Calculated properties

Task: estimate the DFT-r2SCAN result for BiSn₂SbSe₂S₃ (Cm, No. 8).
Answer: reflectivity at 589 nm 47.97 %, refractive index at 589 nm 3.993, extinction coefficient at 589 nm 2.401, refractive index at 193 nm 1.077 and extinction coefficient at 193 nm 1.586

Q: What does AM05 give for antiperovskite InSc₃N (+1.5% [001] uniaxial strain, lateral dimensions fixed)?
A: The reflectivity at 589 nm is 53.37 %, the refractive index at 589 nm is 4.142, the extinction coefficient at 589 nm is 3.015, the refractive index at 193 nm is 1.006 and the extinction coefficient at 193 nm is 2.016.

Q: What does DFT-HSE06 give for TaGaPb₄O₈ (Cmmm, No. 65)?
A: The reflectivity at 589 nm is 20.67 %, the refractive index at 589 nm is 2.667, the extinction coefficient at 589 nm is 0.000, the refractive index at 193 nm is 2.788 and the extinction coefficient at 193 nm is 1.795.

Task: estimate the DFT-PBEsol result for W₂TaB₄ (Immm, No. 71) (shear strain of +3.38% between the [100] and [010] directions) (remark: doubtful: the differences between the cells may be largely numerical noise or rounding).
Answer: reflectivity at 589 nm 68.16 %, refractive index at 589 nm 2.727 and refractive index at 193 nm 2.189

Q: What does DFT-PBEsol give for PbCuHf (Pnma, No. 62)?
A: The reflectivity at 589 nm is 52.55 %, the refractive index at 589 nm is 3.625, the refractive index at 193 nm is 1.247 and the extinction coefficient at 193 nm is 2.619.

Task: estimate the DFT-PBEsol result for ordered PbS₀.₂₅Se₀.₅Te₀.₂₅ (Cccm, No. 66).
Answer: reflectivity at 589 nm 62.62 %, refractive index at 589 nm 6.124, refractive index at 193 nm 1.269 and extinction coefficient at 193 nm 1.375

Q: What does DFT-PBEsol give for Ag₈V (I4/mmm, No. 139) (remark: doubtful: two programs disagree under PBEsol)?
A: The reflectivity at 589 nm is 74.99 %, the extinction coefficient at 589 nm is 4.270, the refractive index at 193 nm is 0.976 and the extinction coefficient at 193 nm is 1.549.

Task: estimate the DFT-PBEsol result for Ru4IrPtNi2Al8 (Fmm2).
Answer: reflectivity at 589 nm 50.75 %, refractive index at 589 nm 2.776, extinction coefficient at 589 nm 2.879, refractive index at 193 nm 2.409 and extinction coefficient at 193 nm 1.726

Task: estimate the DFT-HSE06 result for PZO (Amm2, No. 38).
Answer: reflectivity at 589 nm 14.92 %, refractive index at 589 nm 2.258, extinction coefficient at 589 nm 0.000, refractive index at 193 nm 3.077 and extinction coefficient at 193 nm 0.995
Measurements on PbZrO3 (Pbam) find a refractive index of 2.2 (at 589 nm, greatest principal value).

Q: What does MS1 give for InZr₃ (P6₃/mmc, No. 194)?
A: The reflectivity at 589 nm is 54.90 %, the refractive index at 589 nm is 3.194, the extinction coefficient at 589 nm is 3.276, the refractive index at 193 nm is 1.772 and the extinction coefficient at 193 nm is 2.221.

Q: What does SG4 give for Zn₃Sn₂CuO₆ (P4mm, No. 99)?
A: The reflectivity at 589 nm is 21.59 %, the refractive index at 589 nm is 2.660, the extinction coefficient at 589 nm is 0.415, the refractive index at 193 nm is 1.817 and the extinction coefficient at 193 nm is 1.289.

Q: What does DFT-PBEsol give for NdRh6Ge4 (P-6m2) (at 12 GPa)?
A: The reflectivity at 589 nm is 53.03 %, the refractive index at 589 nm is 3.475, the extinction coefficient at 589 nm is 3.094, the refractive index at 193 nm is 1.942 and the extinction coefficient at 193 nm is 1.993.

Task: estimate the DFT-r2SCAN result for V4Mo3Ru (P4/mmm).
Answer: reflectivity at 589 nm 61.99 % and refractive index at 193 nm 0.812

Task: estimate the DFT-r2SCAN result for TaZrAl4 (F-43m).
Answer: reflectivity at 589 nm 53.09 %, refractive index at 589 nm 3.842, extinction coefficient at 589 nm 3.053, refractive index at 193 nm 1.371 and extinction coefficient at 193 nm 2.727

Task: estimate the DFT-PBEsol result for CuNb₂ (I4/mcm, No. 140) (same cell size and shape as Nb₂Pt).
Answer: reflectivity at 589 nm 57.40 %, refractive index at 589 nm 3.136, extinction coefficient at 589 nm 3.513, refractive index at 193 nm 1.191 and extinction coefficient at 193 nm 1.772

Q: What does DFT-PBEsol give for GaLu₄Mg₃ (P4/mmm, No. 123)?
A: The reflectivity at 589 nm is 56.70 %, the refractive index at 589 nm is 2.330, the extinction coefficient at 589 nm is 3.230, the refractive index at 193 nm is 1.098 and the extinction coefficient at 193 nm is 2.135.

Task: estimate the DFT-r2SCAN result for SnTa₃O₈ (P2, No. 3) (same cell size and shape as V₃SnO₈).
Answer: reflectivity at 589 nm 27.15 %, refractive index at 589 nm 2.252, extinction coefficient at 589 nm 1.337, refractive index at 193 nm 2.357 and extinction coefficient at 193 nm 0.948

Task: estimate the DFT (LDA) result for Y4P3Bi (Pm-3m).
Answer: reflectivity at 589 nm 37.16 %, refractive index at 589 nm 3.067, extinction coefficient at 589 nm 1.727, refractive index at 193 nm 1.619 and extinction coefficient at 193 nm 2.165

Q: What does DFT-PBEsol give for Al₄CuCo₂Ru (R3̄m, No. 166)?
A: The reflectivity at 589 nm is 49.02 %, the refractive index at 589 nm is 2.182, the extinction coefficient at 589 nm is 2.645, the refractive index at 193 nm is 1.900 and the extinction coefficient at 193 nm is 2.312.

Q: What does r2SCAN+rVV10 give for MoSnSe₄ (Cm, No. 8) (at a pressure of 8 GPa)?
A: The reflectivity at 589 nm is 50.99 %, the refractive index at 589 nm is 3.072, the extinction coefficient at 589 nm is 2.914, the refractive index at 193 nm is 1.808 and the extinction coefficient at 193 nm is 2.559.

Q: What does DFT-PBEsol give for LiPd₂Sc (Fm3̄m, No. 225)?
A: The reflectivity at 589 nm is 52.56 %, the refractive index at 589 nm is 2.209, the extinction coefficient at 589 nm is 2.886, the refractive index at 193 nm is 1.052 and the extinction coefficient at 193 nm is 2.068.

Task: estimate the DFT-PBEsol result for Co₈WTiTa₂ (P4̄m2, No. 115) (at a pressure of 6 GPa).
Answer: reflectivity at 589 nm 63.63 %, refractive index at 589 nm 2.698, extinction coefficient at 589 nm 4.000, refractive index at 193 nm 1.266 and extinction coefficient at 193 nm 2.518

Q: What does BEEF-vdW give for HNiSe₂ (Pmn2₁, No. 31)?
A: The reflectivity at 589 nm is 49.06 %, the refractive index at 589 nm is 2.097, the extinction coefficient at 589 nm is 2.622, the refractive index at 193 nm is 1.764 and the extinction coefficient at 193 nm is 0.859.

Q: What does HSE06+BSE give for zinc metasilicate (Cmcm, No. 63)?
A: The reflectivity at 589 nm is 11.17 % and the refractive index at 589 nm is 2.004.
When ZnSiO3 (amorphous) is measured, the refractive index is 1.65 (at 589 nm).

Task: estimate the SCAN result for TiP-type HfAs ((0001) biaxial strain, ε = +3%).
Answer: reflectivity at 589 nm 47.92 %, refractive index at 589 nm 2.754, extinction coefficient at 589 nm 2.657, refractive index at 193 nm 1.810 and extinction coefficient at 193 nm 2.364

Q: What does DFT-PBEsol give for BaLa2PdO5 (P4/mbm)?
A: The reflectivity at 589 nm is 20.10 %, the refractive index at 589 nm is 2.626, the extinction coefficient at 589 nm is 0.000, the refractive index at 193 nm is 2.139 and the extinction coefficient at 193 nm is 1.139.

Q: What does DFT-PBEsol give for Cu₃LiNaKP₂ (R3m, No. 160) (remark: doubtful)?
A: The reflectivity at 589 nm is 38.65 % and the extinction coefficient at 589 nm is 1.704.

Q: What does AM05 give for A15 Cr₃Ge?
A: The reflectivity at 589 nm is 67.52 %, the refractive index at 589 nm is 4.057, the extinction coefficient at 589 nm is 4.938, the refractive index at 193 nm is 1.893 and the extinction coefficient at 193 nm is 2.189.

Task: estimate the TASK result for InNi₄Lu₂Si₃ (P4̄m2, No. 115).
Answer: reflectivity at 589 nm 46.19 %, refractive index at 589 nm 1.952, refractive index at 193 nm 1.951 and extinction coefficient at 193 nm 1.858

Task: estimate the DFT-PBEsol result for InNiZr₄ (P4/mcc, No. 124) (at a pressure of 6 GPa).
Answer: reflectivity at 589 nm 57.72 %, extinction coefficient at 589 nm 3.361, refractive index at 193 nm 1.586 and extinction coefficient at 193 nm 2.000

Q: What does TPSS give for SnHf₄C₃ (P6₃/mmc, No. 194)?
A: The reflectivity at 589 nm is 52.24 %, the refractive index at 589 nm is 3.318, the extinction coefficient at 589 nm is 3.024, the refractive index at 193 nm is 1.769 and the extinction coefficient at 193 nm is 1.961.

Q: What does DFT-r2SCAN give for Hg₃Pb₃S₂Te₄ (P4mm, No. 99)?
A: The reflectivity at 589 nm is 55.37 %, the refractive index at 193 nm is 1.128 and the extinction coefficient at 193 nm is 1.485.